When Sc12Ir3Br16 (#2) is calculated with r²SCAN+rVV10, the magnetic moment per atom is 0.03 μB/atom.
We ran r2SCAN meta-GGA on Sc4RuSb (P21/m) and found that its magnetic moment per atom is 0.00 μB/atom.
When La9YIn2 (P4/mmm) is calculated with r2SCAN meta-GGA, the magnetic moment per atom is 0.00 μB/atom.
When MnNi3 (Cu3Au type, Pm-3m) is measured, the saturation moment per atom is 1.1 μB (0 K, ordered). We ran r2SCAN meta-GGA on MnNi3 (#139) and found that its magnetic moment per atom is 1.41 μB/atom.
We ran r²SCAN+U+rVV10 on CuMoBr6 (#148) and found that its magnetic moment per atom is 0.12 μB/atom.
We ran r2SCAN meta-GGA on Cu2OSe (#63) and found that its magnetic moment per atom is 0.00 μB/atom.
We ran r2SCAN meta-GGA on Gd2YMg3Pd2Au (#38) and found that its magnetic moment per atom is 0.00 μB/atom.
When KCoF4 (#63) is calculated with r²SCAN+U, the magnetic moment per atom is 0.00 μB/atom.
When K3NaPd2F9 (#164) is calculated with r2SCAN meta-GGA, the magnetic moment per atom is 0.00 μB/atom.
We ran r2SCAN meta-GGA on Fe2NiZnN (#65) and found that its magnetic moment per atom is 0.00 μB/atom.
When TiFe4P2 (P42/mnm) is calculated with r2SCAN meta-GGA, the magnetic moment per atom is 1.30 μB/atom.
When Ba4CaMn2MoO12 (#160) is calculated with r²SCAN+U, the magnetic moment per atom is 0.00 μB/atom.
When Ni6Pt5Cu (Immm) is calculated with r2SCAN meta-GGA, the magnetic moment per atom is 0.58 μB/atom.
When NbFe4Al (F-43m) is calculated with r2SCAN meta-GGA, the magnetic moment per atom is 1.29 μB/atom.
We ran r2SCAN meta-GGA on CoPdSe3 (#2) and found that its magnetic moment per atom is 0.22 μB/atom.
When CaNiO3 (#167) is calculated with r²SCAN+U, the magnetic moment per atom is 0.00 μB/atom.
When TaMo2Te4Se2 (#160) is calculated with r²SCAN+rVV10, the magnetic moment per atom is 0.00 μB/atom.
We ran r2SCAN meta-GGA on Mg2CoRhAs2 (#72) and found that its magnetic moment per atom is 0.00 μB/atom.
When CuCoAlO4 (P41) is calculated with r²SCAN+U, the magnetic moment per atom is 0.00 μB/atom.
When LaPuO5 (C2/c) is calculated with r2SCAN meta-GGA, the magnetic moment per atom is 0.00 μB/atom.
When Sc3TaFe8 (#156) is calculated with r2SCAN meta-GGA, the magnetic moment per atom is 1.19 μB/atom.
When RaCe2CoS5 (#140) is calculated with r2SCAN meta-GGA, the magnetic moment per atom is 0.00 μB/atom.
When BaEuVO4 (#5) is calculated with r²SCAN+U, the magnetic moment per atom is 1.14 μB/atom.
When Co2As2O7 (P1) is calculated with r²SCAN+U, the magnetic moment per atom is 0.00 μB/atom.